We ran PBEsol on HSE06 geometries on the complex formed by interstitial N and a Si atom occupying an Al lattice site in wurtzite AlN (charge +1, spin 1/2, about Cs symmetry, nucleus: Al with 5 N at 1.90 to 2.17 Å, 2.17 Å from the atom with the most spin) (remark: the sign means little, as η is near 1) and found that its ²⁷Al quadrupolar coupling constant is -3.27 MHz.